First-principles data

1. monoclinic Pd<sub>7</sub>Ga<sub>3</sub> (C2/m): r2SCAN average vacancy-set energy 1.06 eV
2. tetragonal Cu<sub>15</sub>Al<sub>4</sub>Sn (P4/m): r2SCAN average vacancy-set energy 0.66 eV
3. monoclinic BaPt<sub>2</sub>Sn<sub>2</sub> (C2/m): r2SCAN average vacancy-set energy 1.04 eV
4. TcBe3 (P4/mmm): r2SCAN average vacancy-set energy 0.99 eV
5. Mn2FeGe3 (Cmmm): r2SCAN average vacancy-set energy 1.61 eV
6. Ta2NiRh5 (Pbam): r2SCAN average vacancy-set energy 2.40 eV
7. hexagonal LaNiIn (P-62m): r2SCAN average vacancy-set energy 1.39 eV
8. hexagonal Er<sub>2</sub>OsAl<sub>3</sub> (P6<sub>3</sub>/mmc): r2SCAN average vacancy-set energy 2.21 eV